crystal & space group & system & method & remark & result & observed \\
\hline
W2SSe3 & P3m1 & - & HSE06@PBE & - & calculated widest gap in the density of states around E_F 1.373 eV; calculated energy gap between occupied and unoccupied states 1.373 eV & - \\
NbW₃S₈ & #25 & - & DFT-LDA & - & electronic DOS in a window of about ±0.4 eV centered on the Fermi energy 0.227 states/eV per atom & - \\
AgCu₂Sn & #63 & neutral silver-on-copper antisite defect (Ag_Cu), 32-atom cell, chemical potentials of the pure elements & PET-MAD-S 1.6 (machine-learned potential) & - & formation enthalpy 0.15 eV & - \\
TaC(110) & #216 & 8.4 Å thin film & r²SCAN & - & electron work function 4.13 eV & TaC (Fm-3m): work function = 3.93 eV (298 K) \\
ZrGeSi(110) & #22 & 4.4 Å thin film & GGA-PBEsol & - & average nearest-neighbor distance 2.541 angstrom; extent of the slab's atomic coordinates along the surface normal 2.550 angstrom; min. internuclear distance 2.496 angstrom & - \\
ordered Hf₀.₅Zr₀.₅N(100) & #59 & 6.3 Å thin film & r²SCAN & doubtful: it includes the strain energy of another functional's geometry & specific surface energy 2.62 J/m^2 & - \\
Cd₂MgS₃(11-20) & #156 & 8.2 Å thin film & optB86b-vdW & doubtful: it includes the strain energy of another functional's geometry & specific surface energy 0.60 J/m^2 & - \\
Ge₂Sb₄SeTe₇ & #1 & - & vdW-DF-cx & - & calculated widest gap in the density of states around E_F 0.318 eV; calculated energy gap between occupied and unoccupied states 0.318 eV & - \\
Fe₃Co₂Ni(110) & #123 & 4.1 Å thin film & GGA-PBE & - & net magnetization 2.13 μB per atom & - \\
K₂S & #225 & substitutional selenium on the sulfur site (Se_S), site fraction 1/8 & r²SCAN & - & a-axis length 7.444 angstrom; mean dopant-site bond length (CN = 8) 3.278 angstrom; lattice volume change on a per-atom basis 1.420 % & - \\
Ga5AlN6 & P3m1 & O substituting for N (site 3 of 6), 16.7% O & GGA-PBEsol & - & a-axis length 3.184 angstrom; c lattice constant 15.76 angstrom; mean dopant-site bond length (CN = 4) 2.033 angstrom; lattice volume change on a per-atom basis 2.846 % & - \\
Mn₂CoNi & #123 & - & GGA-PBEsol & - & bulk modulus 184 GPa & - \\
HfZrMo₂C₄(010) & #12 & 6.3 Å thin film & GGA-PBEsol & - & electron work function 3.80 eV & - \\
alpha-PbF₂ & - & - & LAK & - & calculated E_g (direct) 5.159 eV & PbF2 (CaF2 type, Fm-3m): band gap = 5.0 eV (approximate) \\
ε-AuSn₂(100) & - & 10.4 Å thin film & DFT-LDA & doubtful: it includes the strain energy of another functional's geometry & specific surface energy 0.82 J/m^2 & - \\
PtCu₂Al₂(001) & #12 & 8.9 Å thin film & GGA-PBEsol & - & calculated bandgap 0.00 eV & - \\
BiSbSTe₂ & #160 & - & MACE-MPA-0+D3(BJ) (machine-learned potential) & without LO-TO splitting & highest optical phonon frequency at Γ 214 cm-1 & - \\
TaNbO5 & Pmn21 & - & GGA-PBE & - & average volume per atom 14.2 Å³/atom & - \\
LiAlS₂(11-20) & #156 & 11.3 Å thin film & GGA-PBEsol & - & ionization potential (IP) 6.06 eV & - \\
PdTeSe & #12 & - & RPBE & doubtful: it includes the strain energy of another functional's geometry & enthalpy of formation -0.23 eV per atom & - \\
Se & #152 & neutral interstitial oxygen (Oᵢ), 27-atom cell, chemical potentials of the pure elements & PBE+D3(BJ) & - & formation enthalpy 0.06 eV & - \\
GaAl₂N₃ & #156 & neutral nitrogen vacancy defect (Vac_N) (next to 4 Al), 24-atom cell, chemical potentials of the pure elements & GGA-PBE & doubtful: it includes the strain energy of another functional's geometry & formation enthalpy 5.35 eV & - \\
IrCoGeSi(100) & #4 & 9.3 Å thin film & GGA-PBEsol & - & electron work function 4.65 eV & - \\
ordered Zn₀.₂₅Cd₀.₇₅O & #215 & - & SevenNet-l3i5 (machine-learned potential) & - & enthalpy of formation -1.10 eV per atom & - \\